Computed values

[r2SCAN+rVV10] amorphous InGaZnO4 slab bearing 6.9 OH per square nanometer of surface, gain peak (mostly the O-H stretch of OH bonded to Ga) in the infrared difference spectrum (after less before, reacting groups only, field normal to the surface, 20 cm-1 line width) of the step O-Si(SiCl3)Cl2* + H2O → O-Si(SiCl3)Cl(OH)* + HCl (earlier: Si2Cl6 binds at O-H and loses Cl as HCl; SiCl3 = trichlorosilyl), supercell cross-section 1.2 nm² (remark: not checked against measurements; one small patch, and a learned potential made the glass; the product may have lower forms): per-cell gain in infrared absorption intensity, given as that of one equally tall line = 4.1 km/mol
[r2SCAN+rVV10] amorphous SiO2 slab bearing 4.1 OH per square nanometer of surface, gain peak (mostly the O-H stretch of hydrogen-bonded OH bonded to Si) in the infrared difference spectrum (after less before, reacting groups only, field normal to the surface, 20 cm-1 line width) of the step O-H* + O-Si(nPr)Cl2* → (O)2Si(nPr)Cl* + HCl (earlier: Si(nPr)Cl3 binds at O-H and loses Cl as HCl), supercell cross-section 1.5 nm² (remark: not checked against measurements; one small patch, and a learned potential made the glass; the product may have lower forms): per-cell gain in infrared absorption intensity, given as that of one equally tall line = 5.7 km/mol
[r2SCAN+rVV10] clean AlN(10-10), gain peak (mostly the rock of CH3 bonded to N; the 3rd highest in wavenumber of 3 such) in the infrared difference spectrum (after less before, reacting groups only, field normal to the surface, 20 cm-1 line width) of the step Hf(NMe2)4 → Hf(NMe2)3* + NMe2*, supercell cross-section 0.9 nm² (remark: not checked against measurements; the product may have lower forms): per-cell gain in infrared absorption intensity, given as that of one equally tall line = 1.2 km/mol
[r2SCAN+rVV10] bare Ge(100), with buckled dimers (p(2×2)), gain peak (mostly the umbrella of CH3 bonded to N) in the infrared difference spectrum (after less before, reacting groups only, field normal to the surface, 20 cm-1 line width) of the step Hf(NEtMe)4 → Hf(NEtMe)3* + NEtMe*, 1.3 nm² cell (remark: not checked against measurements; the product may have lower forms): per-cell gain in infrared absorption intensity, given as that of one equally tall line = 3.9 km/mol
[r2SCAN+rVV10] Ru(0001) (clean), gain peak (mostly the N-C stretch of CH3 bonded to N) in the infrared difference spectrum (after less before, reacting groups only, field normal to the surface, 20 cm-1 line width) of the step NMe2* → NMe* + CH3* (earlier: NMe2 is adsorbed alone), supercell cross-section 1.0 nm² (remark: not checked against measurements; the product may have lower forms): per-cell gain in infrared absorption intensity, given as that of one equally tall line = 7.4 km/mol
[r2SCAN+rVV10] bare Ir(111), gain peak (mostly the scissor of NH2 bonded to two Ir) in the infrared difference spectrum (after less before, reacting groups only, field normal to the surface, 20 cm-1 line width) of the step N2H4 → NH2* + NH2* (N2H4 dissociates at its N-N bond), 1.0 nm² cell (remark: not checked against measurements; the product may have lower forms): per-cell gain in infrared absorption intensity, given as that of one equally tall line = 59 km/mol
[r2SCAN+rVV10] Si(100)-(2×1)-H phase with all dimers doubly occupied as H–Si–Si–H, gain peak (mostly the symmetric C-H stretch of CH3 bonded to N) in the infrared difference spectrum (after less before, reacting groups only, field normal to the surface, 20 cm-1 line width) of the step Si-H* + Mo(NtBu)2(NMe2)2 → Si-Mo(NtBu)2(NMe2)* + HNMe2, supercell cross-section 1.2 nm² (remark: not checked against measurements; the product may have lower forms): per-cell gain in infrared absorption intensity, given as that of one equally tall line = 31 km/mol
[r2SCAN+rVV10] clean Si0.5Ge0.5(001)-(2×1) surface, gain peak (mostly the Ge-H stretch of GeH3 bonded to Si) in the infrared difference spectrum (after less before, reacting groups only, field normal to the surface, 20 cm-1 line width) of the step GeH4(g) → GeH3* + H* (at the two atoms of one dimer (bare Si and bare Si)), supercell cross-section 2.5 nm² (remark: not checked against measurements; the product may have lower forms): per-cell gain in infrared absorption intensity, given as that of one equally tall line = 29 km/mol
[r2SCAN+rVV10] cubic SiC(001)-2×1 (3C polytype), otherwise hydrogen-terminated, gain peak (mostly the Si-H stretch of SiH bonded to two C and Si) in the infrared difference spectrum (after less before, reacting groups only, field normal to the surface, 20 cm-1 line width) of the step C2H2(g) → C2H2* (at the two atoms of one dimer (bare Si and bare Si)), supercell cross-section 1.5 nm² (remark: not checked against measurements; the product may have lower forms): per-cell gain in infrared absorption intensity, given as that of one equally tall line = 16 km/mol
[r2SCAN+rVV10] (0001)-oriented α-Al2O3 with a hydroxylated surface (15.3 bridging OH sites/nm²), gain peak (mostly the O-H stretch of hydrogen-bonded OH bonded to two Al; the lower in wavenumber of 2 such) in the infrared difference spectrum (after less before, reacting groups only, field normal to the surface, 20 cm-1 line width) of the step O-H* + (O)2MoF4* → (O)3MoF3* + HF (earlier: MoF6 binds at O-H and loses F as HF, then the grafted group loses F as HF to another O-H), supercell cross-section 1.4 nm² (remark: not checked against measurements; the product may have lower forms): per-cell gain in infrared absorption intensity, given as that of one equally tall line = 64 km/mol
[r2SCAN+rVV10] β-Si3N4(0001) surface terminated with 6.0 NH2 and 6.0 NH per nm², gain peak (mostly the Mo-N stretch of N bonded to Mo and Si) in the infrared difference spectrum (after less before, reacting groups only, field normal to the surface, 20 cm-1 line width) of the step N-H* + MoF6 → N-MoF5* + HF, supercell cross-section 1.5 nm² (remark: not checked against measurements; other bonds also changed, which the equation doesn't show; the product may have lower forms): per-cell gain in infrared absorption intensity, given as that of one equally tall line = 200 km/mol
[r2SCAN+rVV10] clean (0001) facet of hexagonal La2O3, gain peak (mostly the antisymmetric C-H stretch of CH3 bonded to Si; the higher in wavenumber of 2 such) in the infrared difference spectrum (after less before, reacting groups only, field normal to the surface, 20 cm-1 line width) of the step SiMe3(NMe2) → SiMe3* + NMe2*, supercell cross-section 1.2 nm² (remark: not checked against measurements; the product may have lower forms): per-cell gain in infrared absorption intensity, given as that of one equally tall line = 11 km/mol
[r2SCAN+rVV10] (-111) facet of monoclinic HfO2 hydroxylated to 2.3 terminal and 2.3 bridging OH sites per nm², gain peak (mostly the symmetric stretch of H bonded to Hf and Si) in the infrared difference spectrum (after less before, reacting groups only, field normal to the surface, 20 cm-1 line width) of the step O-H* + SiH3(NSi2H6) → O-SiH3* + disilazane, supercell cross-section 1.3 nm² (remark: not checked against measurements; the product may have lower forms): per-cell gain in infrared absorption intensity, given as that of one equally tall line = 99 km/mol
[r2SCAN+rVV10] W(110) bearing 0.5 ML O at threefold hollow sites in a (2×1) arrangement, gain peak (mostly the antisymmetric C-H stretch of CH3 bonded to N) in the infrared difference spectrum (after less before, reacting groups only, field normal to the surface, 20 cm-1 line width) of the step SiMe3(NMe2) → SiMe3* + NMe2*, supercell cross-section 1.1 nm² (remark: not checked against measurements; the product may have lower forms): per-cell gain in infrared absorption intensity, given as that of one equally tall line = 14 km/mol